Computed values

Compound & Space group & System & Functional & Remark & Result \\
\hline
RuLuB$_{4}$ & Pbam & r2SCAN-relaxed structure, c < a < b & r²SCAN + Boltzmann transport with a constant mean free path & this method missed its lab check & apparent carrier density 1/(e·abs(⟨R$_{H}$⟩)) at 295 K 1.03 ×10²² cm⁻³; Hall mobility at 295 K normalized to a 1 nm mean free path 2.06 cm²/(V s) \\
gaseous SiMe3(NCO)⁻ & - & doublet, anion of: (isocyanato)trimethylsilane & ωB97X-D3(BJ) & the ion is at best metastable & distance from the silicon centre to a ligand carbon atom 1.891 Å; Si–N distance 1.697 Å; smallest C–Si–C bond angle 106 deg; largest carbon–silicon–carbon bond angle 107 deg; minimum bond angle θ(C–Si–N) 108 deg; maximum C-Si-N angle 114 deg \\
α-cristobalite SiO2(101) with 2.4 OSiMe3 and 2.4 OH per nm² & - & Cl atom (bonded to B; one of 3 alike) of intact adsorbed BCl3, coverage 0.61 per nm² & r²SCAN on r²SCAN+rVV10 geometries & one of several forms of this termination; at best metastable, as a reacted form is lower & Bader charge on Cl in the ground state -0.71 e; Bader charge of Cl with the core hole (hole charge included) 0.03 e; Bader electron gain ΔN of the adsorbate in response to core ionization (overestimates the transferred charge) 0.12; initial-state Cl 2p3/2 CLS range over like atoms (max − min) 0.07 eV \\
the reaction CHCHCH* → C2H2* + CH* on Al/Rh-terminated RhAl(110) & - & - & harmonic transition-state theory on r²SCAN+rVV10//rev-vdW-DF2 & the same calculation in rev-vdW-DF2 missed its lab check on barriers; the saddle has no imaginary mode on a rigid slab; the barrier may be too low, as DFT didn't follow the whole path & log10 k$_{fwd}$ (s⁻¹) at 200 °C 0.2; log10 k$_{fwd}$ (s⁻¹) at 300 °C 2.5; log10 k$_{fwd}$ (s⁻¹) at 400 °C 4.1; log10 of the reverse rate constant in s⁻¹ at 300 °C, per site at unit coverages 1.7 \\
the aqueous cleavage of the Sn-O bond of Sn(OH)3-OSn(OH)3 (a cluster model of SnO2) by HO2⁻ (keeping its O-O bond) & - & 3 further explicit waters, etchant at 1 mol/L, a path on which the metal first binds the new group & LC-ωPBE-D3(BJ)/SMD//B3LYP-D4 & this method missed its lab check; the metal has fewer neighbors than in many solids, so may react far more easily than its film; the metal may hold too few waters; ωB97M-V's barriers on metals are below measured ones; forms with a further bridge, which can be much lower, were left out & activation free energy at 25 °C (largest rise from the reactants or any earlier minimum) 36.9 kJ/mol; base-10 logarithm of the per-bond Eyring rate in s⁻¹ at 25 °C and an etchant concentration of 1 mol L⁻¹ 6.3 \\
aqueous cleavage of the Si-Si bond of SiH3-SiH3 (a cluster model of silicon) by HF with HCl & - & extra explicit H2O: 3, etchant: 1 mol/L, preassociated, pathway: direct, no adduct & r²SCAN-D4/SMD//B3LYP-D4 & this method missed its lab check & Gibbs free energy of the reactant complex relative to the separated reactants at 25 °C 32.0 kJ/mol; ΔG$_{TS}$ vs. isolated reactants (Si–F formation + Si–Si scission + 2 H transfers, T = 25 °C) 114.3 kJ/mol; Gibbs free energy change from the separated reactants to the product complex at 25 °C -53.4 kJ/mol \\
the gas-phase dissociative ionization e⁻ + GeHCl2 → GeHCl⁺ + Cl + 2 e⁻ & - & - & ωB97M-V//ωB97X-D3(BJ) & not checked against measurements & thermochemical threshold E$_{th}$(0 K) 11.90 eV \\
substitutional hydrogen on an oxygen site (H_O) in amorphous InGaZnO$_{4}$ & - & +1 charge state, H–In bond lengths 1.91 Å and 1.95 Å, shortest H···O distance 2.53 Å & r2SCAN & a learned potential made the glass; this method's wavenumbers just missed their lab check & highest harmonic vibrational frequency of H 1485 cm-1; Bader charge of H -0.47 e \\